DFT results

triclinic In4Sn3O12(01-1)/rhombohedral B6P(10-11) interface / r2SCAN+rVV10 with HSE06 band edges / valence offset (film less substrate) -1.82 eV / conduction offset (film less substrate) -2.24 eV
perovskite KMgH3(110)/cubic InP(110) interface / r2SCAN+rVV10 with HSE06 band edges / valence offset (film less substrate) -1.49 eV / conduction offset (film less substrate) 0.746 eV
P-3m1 Sm2O2S(0001) on P63/mmc MoSe2(0001), fit 2 / r2SCAN+rVV10 with HSE06 band edges (remark: 4f levels left out) / valence offset (film less substrate) -0.831 eV / conduction offset (film less substrate) 1.70 eV
F-43m ZnTe(110) on Pnma SrCaSi(100) / r2SCAN+rVV10 with HSE06 band edges / valence offset (film less substrate) -0.516 eV / conduction offset (film less substrate) 0.676 eV
tetragonal AgInSe2(110)/cubic CdSe(110) interface / r2SCAN+rVV10 with HSE06 band edges / valence offset (film less substrate) 0.352 eV / conduction offset (film less substrate) -0.155 eV
P21/c La2Si2O7(001) on I-42d AgGaSe2(110) / r2SCAN+rVV10 with HSE06 band edges / valence offset (film less substrate) -2.67 eV / conduction offset (film less substrate) 2.89 eV
P42/mnm Bi2MgO6(110) on F-43m BAs(110) / r2SCAN+rVV10 with HSE06 band edges / valence offset (film less substrate) -1.56 eV / conduction offset (film less substrate) -2.25 eV
monoclinic ZnWO4(010)/tetragonal SrWO4(101) interface / r2SCAN+rVV10 with HSE06 band edges / valence offset (film less substrate) -0.287 eV / conduction offset (film less substrate) -1.89 eV
rhombohedral NaHF2(01-12)/hexagonal CdSe(11-20) interface / r2SCAN+rVV10 with HSE06 band edges / valence offset (film less substrate) -4.42 eV / conduction offset (film less substrate) 3.53 eV
cubic BP(110)/cubic C(110) interface / r2SCAN+rVV10 with HSE06 band edges / valence offset (film less substrate) 0.998 eV / conduction offset (film less substrate) -2.36 eV
rhombohedral CuInO2(01-12)/tetragonal NbO2(100) interface / r2SCAN+rVV10 with HSE06 band edges / valence offset (film less substrate) -0.443 eV / conduction offset (film less substrate) -0.273 eV
monoclinic MgV2O6(001)/monoclinic BiVO4(110) interface / r2SCAN+rVV10 with HSE06 band edges / valence offset (film less substrate) -0.274 eV / conduction offset (film less substrate) 0.568 eV